Computed values

We ran r2SCAN+D3(BJ) on trigonal SnHf₂S₅Te (P3m1, trigonal) and found that its E_f is -1.04 eV per atom.

We ran HSE06 on tetragonal EuAuTeF (P4/nmm, tetragonal) and found that its E_f is -1.94 eV per atom.

We ran SevenNet-l3i5 (machine-learned potential) on ScAu6Bi (P4/mmm) (remark: doubtful: it relaxed to a cell whose proportions differ from the given one's by over 8%) and found that its E_f is -0.28 eV per atom.

We ran RPA@r2SCAN on tetragonal ordered ZnGe₀.₅Si₀.₅N₂ (I4̄2m, tetragonal) and found that its E_f is -0.55 eV per atom.